crystal  symmetry  method  mean energy of a set of vacancies [eV]
AlCu3  Pmmn, No. 59  r2SCAN  1.13
Ga3Co4Ge  Im-3m, No. 229  r2SCAN  0.19
Ga4Pd6Sr  P-6m2, No. 187  r2SCAN  0.99
ordered Fe3Sn0.5Si0.5  P4/mmm, No. 123  r2SCAN  0.84
Fe2Sm3Ge7  Cmmm, No. 65  r2SCAN  0.63
Sn5Ac  Immm, No. 71  r2SCAN  0.36
IrNi8  I4/mmm, No. 139  r2SCAN  1.42
Al4CuPd2  P4/mmm, No. 123  r2SCAN  0.91
Ag2Pd3Ba  P6/mmm, No. 191  r2SCAN  1.23
MnCoRu14  P4/mmm  r2SCAN  2.34
InMg3La4  R-3m, No. 166  r2SCAN  1.16
TiAl3-type Ga3Hf  -  r2SCAN  1.48
δ-Ni2Al3  P-3m1  r2SCAN  2.19
AlFe  P4/mmm, No. 123  r2SCAN  1.61
Al2Cu3Li3  R3m, No. 160  r2SCAN  0.59
L12 Ni3Ge  -  PBEsol  1.55
Sn2GaFe3  P6/mmm, No. 191  r2SCAN  1.63
ZnNiSb2  P-3m1, No. 164  r2SCAN  0.18
Sn3PdSr  I4mm, No. 107  r2SCAN  1.00
FeZrSi  Pnma, No. 62  r2SCAN  2.60
CuSc2Si2  P4/mbm, No. 127  r2SCAN  1.92
In9BaLi3  C2/m, No. 12  r2SCAN  0.27
Mg7Ba6  R-3m, No. 166  r2SCAN  0.58
ZrY4Si3  P-31m, No. 162  r2SCAN  1.89